DFT results

Task: estimate the PBE0-D3(BJ) on r2SCAN+rVV10 geometries result for the reaction Si-O + NH3 → Si-NH2 + H-O of one molecule with one Si-O bond in amorphous SiO2 of ordinary density, built by bond switching (at one 1.64 Å bond picked for a low product, with the attacked Si bonded to 4 O, and the leaving O to 2 Si at an angle of 143° to the bond) (remark: barely checked against measurements; the glass is a bond-switching model; probably about 0.2 eV too low, to judge by coupled cluster on molecules).
Answer: reaction barrier measured from the free molecule and the empty glass 0.67 eV and Ea (from the molecule's lowest state next to the bond) 1.08 eV